With r²SCAN, we obtain for BaAgZn(11-22) (P-6m2) a work function of 2.59 eV.
With r²SCAN, we obtain for Zr4Ga5(211) (I4/mmm) a work function of 4.32 eV.